Computed values

We ran r2SCAN meta-GGA on the Mg6Cu2In(010) surface (Immm) and found that its γ_surf is 0.7 J/m2.
We ran r2SCAN meta-GGA on the (100) surface of C15 ZrFe2 (Fd-3m) and found that its γ_surf is 2.5 J/m2.
We ran r2SCAN meta-GGA on the CaY5Ag6(132) surface (Cmmm) and found that its γ_surf is 1.0 J/m2.
When the Ta2Al3(31-2) surface (C2/m) is calculated with r2SCAN meta-GGA, the γ_surf is 1.9 J/m2.
We ran DFT (PBEsol) on the VIr3(211) surface (Pm-3m) and found that its γ_surf is 3.4 J/m2.
We ran r2SCAN+U on the Li3Ni4SbO8(11-1) surface (C2/m) (remark: may be polar) and found that its γ_surf is 1.1 J/m2.
When the LaMg4Cu2(301) surface (P42/mnm) is calculated with r2SCAN meta-GGA, the γ_surf is 1.0 J/m2.
When the Zr6C2O(101) surface (Pnnm) is calculated with r2SCAN meta-GGA, the γ_surf is 2.1 J/m2.